Computed values

- a-InGaZnO4 (6.9 OH/nm²), band of the C-C stretch of CH3 bonded to C (mixed with the rock of CH3 bonded to C; the 2nd highest in wavenumber of 3 such; one mode per cell) at the reacting site before the step O-H* + O-SiH2(NHtBu)* → (O)2SiH2* + tBuNH2 (earlier: SiH2(NHtBu)2 binds at O-H and loses NHtBu as tBuNH2), A_cell = 1.2 nm²: rev-vdW-DF2 (remark: not checked against measurements; one small patch, and a learned potential made the glass) IIR per cell (E ⊥ surface) 0.0 km/mol
- (101) surface of α-cristobalite SiO2 with 4.9 Q³ silanols/nm², band of the O-H stretch of OH bonded to Ge (one mode per cell) at the reacting site after the step Ge-O-H* + HfCl4 → Ge-O-HfCl3* + HCl (earlier: GeCl4 binds at O-H and loses Cl as HCl, then H2O replaces the grafted group's Cl with OH, releasing HCl (three times)), A_cell = 1.6 nm²: DFT-PBEsol (remark: not checked against measurements; the product may have lower forms; rough, from few k-points) in-plane infrared intensity Ix + Iy per cell 180 km/mol
- bare ruthenium (0001) substrate, band of the Si-Cl stretch of Cl bonded to Si (mixed with the Ru-Si stretch of Si bonded to three Cl and Ru; one mode per cell) at the reacting site after the step SiCl4 → SiCl3* + Cl*, A_cell = 1.0 nm²: r2SCAN+rVV10 (remark: not checked against measurements; the product may have lower forms) IIR per cell (E ⊥ surface) 70 km/mol
- otherwise hydrogen-terminated Si(110) surface, band of the Si-H stretch of SiH bonded to three Si (the higher in wavenumber of 2 such; 3 modes per cell) at the reacting site after the step GaCl3(g) → GaCl2* + Cl* (at two bonded surface atoms (bare Si and bare Si)), A_cell = 1.3 nm²: rev-vdW-DF2 (remark: not checked against measurements; the product may have lower forms) IIR per cell (E ⊥ surface) 10 km/mol
- (0001) surface of β-Si3N4 bearing 6.0 NH2 and 6.0 NH per square nanometer, band of the scissor of CH2 bonded to C and Si (one mode per cell) at the reacting site after the step N-H* + Si(nPr)(OMe)3 → N-Si(nPr)(OMe)2* + MeOH, A_cell = 1.5 nm²: DFT-PBEsol (remark: not checked against measurements; the product may have lower forms; rough, from few k-points) in-plane infrared intensity Ix + Iy per cell 1.5 km/mol
- hydroxylated α-Al2O3(0001) surface with 15.3 bridging OH groups per nm², band of the umbrella of CH3 bonded to C (one mode per cell) at the reacting site after the step O-SiMe3* + ZnEt2 → O-ZnEt* + SiMe3Et (earlier: SiMe3(NMe2) binds at O-H and loses NMe2 as HNMe2), A_cell = 1.4 nm²: DFT-PBEsol (remark: not checked against measurements; another conformer than in r2SCAN+rVV10; the product may have lower forms; rough, from few k-points) in-plane infrared intensity Ix + Iy per cell 0.5 km/mol
- hydroxylated monoclinic HfO2(-111) slab carrying 2.3 bridging and 2.3 terminal OH groups per square nanometer, band of the Mo-Cl stretch of Cl bonded to Mo (mixed with the Hf-O stretch of O bonded to Hf and Mo; one mode per cell) at the reacting site before the step O-H* + O-MoO2Cl* → (O)2MoO2* + HCl (earlier: MoO2Cl2 binds at O-H and loses Cl as HCl), A_cell = 1.3 nm²: r2SCAN+rVV10 (remark: not checked against measurements; other bonds also changed, which the equation doesn't show) IIR per cell (E ⊥ surface) 7.3 km/mol
- sphalerite-type ZnS(110) with a 2:1 mix of molecular and dissociated (SH + H) H2S, totaling one molecule per surface Zn, band of the torsion of SH2 bonded to Zn (one mode per cell) at the reacting site before the step S-H* + HfCl4 → S-HfCl3* + HCl, A_cell = 1.2 nm²: DFT-PBEsol (remark: not checked against measurements; rough, from few k-points) in-plane infrared intensity Ix + Iy per cell 130 km/mol
- bare copper (111) substrate, band of the N-H stretch of NH bonded to C and two Cu (one mode per cell) at the reacting site after the step aniline → NHPh* + H* (aniline dissociates at a bond to H), A_cell = 0.9 nm²: r2SCAN+rVV10 (remark: not checked against measurements; the product may have lower forms) IIR per cell (E ⊥ surface) 0.6 km/mol
- Mo(110)-(2×1)-O with O in threefold hollows at half-monolayer coverage, band of the antisymmetric C-H stretch of CH3 bonded to N (3 modes per cell) at the reacting site after the step SiMe3(NMe2) → SiMe3* + NMe2*, A_cell = 1.1 nm²: DFT-PBEsol (remark: not checked against measurements; the product may have lower forms) IIR per cell (E ⊥ surface) 6.9 km/mol